First-principles data

When the reaction Co(iPr-amd)* + H* → Co* + HiPr-amd* on Al/Co-terminated CoAl(110) (HiPr-amd: N,N'-diisopropylacetamidine, iPr-amd: N,N'-diisopropylacetamidinate) is calculated with harmonic transition-state theory on r²SCAN+rVV10//rev-vdW-DF2 (remark: the same calculation in rev-vdW-DF2 missed its lab check on barriers; the energy of spin polarization is rev-vdW-DF2's; the program warned about an electronic state; the saddle is only one stage's, and another may be higher; DFT didn't follow the whole path; the slab's lower magnetic state isn't used), the common logarithm of the rate constant of the forward reaction in s⁻¹ per site, at 200 °C and unit coverages is -6.1, the common logarithm of the rate constant of the forward reaction in s⁻¹ per site, at 300 °C and unit coverages is -2.7, the common logarithm of the rate constant of the forward reaction in s⁻¹ per site, at 400 °C and unit coverages is -0.2 and the log10 of the site-normalized backward rate constant in s⁻¹ at unit coverages, 300 °C is 6.7.

We ran harmonic transition-state theory on rev-vdW-DF2 on the CH₂C(C)C(CH)CH₂* + O* → CH₂C(C)C(C)CH₂* + OH* step on the (10-15) surface of Ru (remark: this method missed its lab check on barriers) and found that its common logarithm of the rate constant of the forward reaction in s⁻¹ per site, at 200 °C and unit coverages is -1.1, its common logarithm of the rate constant of the forward reaction in s⁻¹ per site, at 300 °C and unit coverages is 1.5, its common logarithm of the rate constant of the forward reaction in s⁻¹ per site, at 400 °C and unit coverages is 3.2 and its log10 of the site-normalized backward rate constant in s⁻¹ at unit coverages, 300 °C is 0.3.

When AlClF* → AlCl* + F* on the Al-terminated RuAl(100) surface is calculated with harmonic transition-state theory on RPBE//rev-vdW-DF2, the log10 k_fwd (s⁻¹) at 200 °C is 7.2, the log10 k_fwd (s⁻¹) at 300 °C is 8.3, the log10 k_fwd (s⁻¹) at 400 °C is 9.0 and the log10 of the site-normalized backward rate constant in s⁻¹ at unit coverages, 300 °C is 9.6.

When the reaction cyclo[CH2CH2CH2CH2CH2CH2]* → cyclo[CH2CH2CH2CH2CH2CH]* + H* on Co(0001) is calculated with harmonic transition-state theory on optB88-vdW//rev-vdW-DF2 (remark: the same calculation in rev-vdW-DF2 missed its lab check on barriers), the log10 k_fwd (s⁻¹) at 200 °C is 3.6, the log10 k_fwd (s⁻¹) at 300 °C is 5.1, the log10 k_fwd (s⁻¹) at 400 °C is 6.2, the log10 of the site-normalized backward rate constant in s⁻¹ at unit coverages, 300 °C is 8.5 and the reactive sticking coefficient at 300 °C (log10) is -4.1.

When the reaction TaCp(CO)3* → TaCp(CO)2* + CO* on Al-terminated Al3Ta(110) is calculated with harmonic transition-state theory on RPBE//rev-vdW-DF2, the log10 k_fwd (s⁻¹) at 200 °C is 3.3, the log10 k_fwd (s⁻¹) at 300 °C is 5.0, the log10 k_fwd (s⁻¹) at 400 °C is 6.3 and the log10 of the site-normalized backward rate constant in s⁻¹ at unit coverages, 300 °C is 3.1.

We ran harmonic transition-state theory on RPBE//rev-vdW-DF2 on H₂_ads + Br_ads -> HBr_ads + H_ads on Al₃Ti(110) (Al-terminated) (remark: DFT didn't follow the whole path) and found that its common logarithm of the rate constant of the forward reaction in s⁻¹ per site, at 200 °C and unit coverages is -5.0, its common logarithm of the rate constant of the forward reaction in s⁻¹ per site, at 300 °C and unit coverages is -2.4, its common logarithm of the rate constant of the forward reaction in s⁻¹ per site, at 400 °C and unit coverages is -0.7 and its log10 of the site-normalized backward rate constant in s⁻¹ at unit coverages, 300 °C is 10.9.

We ran harmonic transition-state theory on RPBE//rev-vdW-DF2 on the elementary step CCH₂CH₂CCCH₂CHC* + * → CCH₂CH₂CCCHCHC* + H* on Ir(111) and found that its log10 k_fwd (s⁻¹) at 200 °C is 3.2, its log10 k_fwd (s⁻¹) at 300 °C is 5.0, its log10 k_fwd (s⁻¹) at 400 °C is 6.3 and its log10 of the site-normalized backward rate constant in s⁻¹ at unit coverages, 300 °C is 3.5.

We ran harmonic transition-state theory on RPBE//rev-vdW-DF2 on the reaction Rh(CH2CHCHCH2)(Cp)* + O* → Rh(CH2CHCHCH2)* + cyclo[CH(O)CHCHCHCH]* on Rh(111) (remark: a lower path, on which other bonds change too, may exist; only an estimate, as no saddle converged) and found that its common logarithm of the rate constant of the forward reaction in s⁻¹ per site, at 200 °C and unit coverages is -4.4, its common logarithm of the rate constant of the forward reaction in s⁻¹ per site, at 300 °C and unit coverages is -1.5, its common logarithm of the rate constant of the forward reaction in s⁻¹ per site, at 400 °C and unit coverages is 0.6 and its log10 of the site-normalized backward rate constant in s⁻¹ at unit coverages, 300 °C is 3.1.

We ran harmonic transition-state theory on r²SCAN+rVV10//rev-vdW-DF2 on the surface reaction SiI₂CH₂CHCH₂* → SiICH₂CHCH₂* + I* on the Si-terminated PtSi(011) surface (axes b < a < c) (remark: the same calculation in rev-vdW-DF2 missed its lab check on barriers) and found that its log10 k_fwd (s⁻¹) at 200 °C is 10.9, its log10 k_fwd (s⁻¹) at 300 °C is 11.2, its log10 k_fwd (s⁻¹) at 400 °C is 11.4 and its log10 of the site-normalized backward rate constant in s⁻¹ at unit coverages, 300 °C is 7.4.

We ran harmonic transition-state theory on r²SCAN+rVV10//rev-vdW-DF2 on the elementary step CH₃CH₂CH₂CH₃* + * → CH₃CH₂CH₂CH₂* + H* on W(110) (remark: the same calculation in rev-vdW-DF2 missed its lab check on barriers) and found that its log10 k_fwd (s⁻¹) at 200 °C is 6.8, its log10 k_fwd (s⁻¹) at 300 °C is 7.8, its log10 k_fwd (s⁻¹) at 400 °C is 8.4, its log10 of the site-normalized backward rate constant in s⁻¹ at unit coverages, 300 °C is -1.6 and its reactive sticking coefficient at 300 °C (log10) is -2.9.

We ran harmonic transition-state theory on rev-vdW-DF2 on the reaction Ir(C2H4)(Cp)* → Ir(Cp)* + C2H4* on Si-terminated IrSi(011) (axes b < a < c) (remark: this method missed its lab check on barriers) and found that its log10 k_fwd (s⁻¹) at 200 °C is 6.3, its log10 k_fwd (s⁻¹) at 300 °C is 7.4, its log10 k_fwd (s⁻¹) at 400 °C is 8.1 and its log10 of the site-normalized backward rate constant in s⁻¹ at unit coverages, 300 °C is -0.4.

We ran harmonic transition-state theory on rev-vdW-DF2 on Al(N(CH₃)₂)I* → Al(N(CH₃)₂)* + I* on the Al-terminated γ-TiAl(110) surface (remark: this method missed its lab check on barriers; the saddle has no imaginary mode on a rigid slab) and found that its log10 k_fwd (s⁻¹) at 200 °C is 4.9, its log10 k_fwd (s⁻¹) at 300 °C is 6.2, its log10 k_fwd (s⁻¹) at 400 °C is 7.1 and its log10 of the site-normalized backward rate constant in s⁻¹ at unit coverages, 300 °C is 12.3.

We ran harmonic transition-state theory on r²SCAN+rVV10//rev-vdW-DF2 on transfer of one H atom from adsorbed cyclo[CH₂CH₂CH₂CH₂CH] to the surface, giving cyclo[CH₂CH₂CH₂CHCH]*, on the silicon-terminated (111) facet of NiSi₂ (remark: the same calculation in rev-vdW-DF2 missed its lab check on barriers) and found that its log10 k_fwd (s⁻¹) at 200 °C is -2.6, its log10 k_fwd (s⁻¹) at 300 °C is 0.2, its log10 k_fwd (s⁻¹) at 400 °C is 2.1 and its log10 of the site-normalized backward rate constant in s⁻¹ at unit coverages, 300 °C is 3.0.

We ran harmonic transition-state theory on rev-vdW-DF2 on the elementary step Al(CH₃)₂Cl* → Al(CH₃)Cl* + CH₃* over the Al/Ni termination of NiAl(110) after deposition of 12.8 Al atoms per nm² (0.94 nm² cell) (remark: this method missed its lab check on clean surfaces' barriers; may be too fast, as any rise to the separated fragments isn't counted) and found that its log10 k_fwd (s⁻¹) at 200 °C is 11.0, its log10 k_fwd (s⁻¹) at 300 °C is 11.2, its log10 k_fwd (s⁻¹) at 400 °C is 11.4 and its reactive sticking coefficient at 300 °C (log10) is 0.0.

When the reaction cyclo[CH(SiCl)CHCHCHCH]* → cyclo[CH(Si)CHCHCHCH]* + Cl* on Si-terminated C49-TiSi2(021) (axes a < c < b) is calculated with harmonic transition-state theory on RPBE//rev-vdW-DF2, the log10 k_fwd (s⁻¹) at 200 °C is 4.6, the log10 k_fwd (s⁻¹) at 300 °C is 6.0, the log10 k_fwd (s⁻¹) at 400 °C is 6.9 and the log10 of the site-normalized backward rate constant in s⁻¹ at unit coverages, 300 °C is 0.5.

When the elementary step CH₂C(O)CHC(C)O* + * → CH₂C(O)CC(C)O* + H* on Mo(321) is calculated with harmonic transition-state theory on r²SCAN+rVV10//rev-vdW-DF2 (remark: the same calculation in rev-vdW-DF2 missed its lab check on barriers), the log10 k_fwd (s⁻¹) at 200 °C is 3.1, the log10 k_fwd (s⁻¹) at 300 °C is 4.9, the log10 k_fwd (s⁻¹) at 400 °C is 6.1 and the log10 of the site-normalized backward rate constant in s⁻¹ at unit coverages, 300 °C is 2.7.

When the reaction Cu(hfac)2* + H* → Cu(hfac)* + Hhfac* on Al-terminated θ-CuAl2(001) (Hhfac: hexafluoroacetylacetone (enol), hfac: hexafluoroacetylacetonate) is calculated with harmonic transition-state theory on RPBE//rev-vdW-DF2, the common logarithm of the rate constant of the forward reaction in s⁻¹ per site, at 200 °C and unit coverages is -0.4, the common logarithm of the rate constant of the forward reaction in s⁻¹ per site, at 300 °C and unit coverages is 1.8, the common logarithm of the rate constant of the forward reaction in s⁻¹ per site, at 400 °C and unit coverages is 3.4 and the log10 of the site-normalized backward rate constant in s⁻¹ at unit coverages, 300 °C is -0.5.

When the surface reaction Rh(C₂H₅)F_ads → Rh(C₂H₅)_ads + F_ads on RhAl(110), Al/Rh termination is calculated with harmonic transition-state theory on rev-vdW-DF2 (remark: this method missed its lab check on barriers), the log10 k_fwd (s⁻¹) at 200 °C is 11.1, the log10 k_fwd (s⁻¹) at 300 °C is 11.3, the log10 k_fwd (s⁻¹) at 400 °C is 11.5 and the log10 of the site-normalized backward rate constant in s⁻¹ at unit coverages, 300 °C is 7.7.

When SiBrCl(ads) → SiBr(ads) + Cl(ads) on hexagonal MoSi₂(10-11) (Si termination) is calculated with harmonic transition-state theory on rev-vdW-DF2 (remark: this method missed its lab check on barriers), the log10 k_fwd (s⁻¹) at 200 °C is 10.0, the log10 k_fwd (s⁻¹) at 300 °C is 10.4, the log10 k_fwd (s⁻¹) at 400 °C is 10.6 and the log10 of the site-normalized backward rate constant in s⁻¹ at unit coverages, 300 °C is 6.3.

We ran harmonic transition-state theory on r²SCAN+rVV10//rev-vdW-DF2 on SiHI₂* → SiI₂* + H* on the Si-terminated TaSi₂(10-12) surface (remark: the same calculation in rev-vdW-DF2 missed its lab check on barriers) and found that its log10 k_fwd (s⁻¹) at 200 °C is 11.2, its log10 k_fwd (s⁻¹) at 300 °C is 11.5, its log10 k_fwd (s⁻¹) at 400 °C is 11.7 and its log10 of the site-normalized backward rate constant in s⁻¹ at unit coverages, 300 °C is 9.4.

When cyclo[C(CCH₃)CCCHCH]* → cyclo[C(CCH₂)CCCHCH]* + H* on Ni/Si-terminated NiSi(111) is calculated with harmonic transition-state theory on rev-vdW-DF2 (remark: this method missed its lab check on barriers), the log10 k_fwd (s⁻¹) at 200 °C is 4.4, the log10 k_fwd (s⁻¹) at 300 °C is 5.8, the log10 k_fwd (s⁻¹) at 400 °C is 6.8 and the log10 of the site-normalized backward rate constant in s⁻¹ at unit coverages, 300 °C is 5.4.

When the reaction Rh(Me-amd)(CO)2* → Rh(CH3NC(CH2)NCH3)(CO)2* + H* on Si-terminated MnP-type RhSi(011) (axes b < a < c) (Me-amd: N,N'-dimethylacetamidinate) is calculated with harmonic transition-state theory on r²SCAN+rVV10//rev-vdW-DF2 (remark: the same calculation in rev-vdW-DF2 missed its lab check on barriers), the log10 k_fwd (s⁻¹) at 200 °C is 0.8, the log10 k_fwd (s⁻¹) at 300 °C is 2.6, the log10 k_fwd (s⁻¹) at 400 °C is 3.9, the log10 of the site-normalized backward rate constant in s⁻¹ at unit coverages, 300 °C is 3.5 and the reactive sticking coefficient at 300 °C (log10) is 0.0.

When the reaction SiH3SiH2SiH2* → SiH2SiH2* + SiH3* on Ru/Si-terminated CsCl-type RuSi(110) is calculated with harmonic transition-state theory on r²SCAN+rVV10//rev-vdW-DF2 (remark: the same calculation in rev-vdW-DF2 missed its lab check on barriers; an adsorbate has partly split; the saddle has no imaginary mode on a rigid slab; an earlier saddle may be higher; further bonds break past the saddle), the log10 k_fwd (s⁻¹) at 200 °C is 1.4, the log10 k_fwd (s⁻¹) at 300 °C is 3.3 and the log10 k_fwd (s⁻¹) at 400 °C is 4.7.

When the reaction SiI2OH* → SiI2* + OH* on Si-terminated Mo3Si(110) is calculated with harmonic transition-state theory on RPBE//rev-vdW-DF2, the log10 k_fwd (s⁻¹) at 200 °C is 3.1, the log10 k_fwd (s⁻¹) at 300 °C is 4.7, the log10 k_fwd (s⁻¹) at 400 °C is 5.8 and the log10 of the site-normalized backward rate constant in s⁻¹ at unit coverages, 300 °C is 8.1.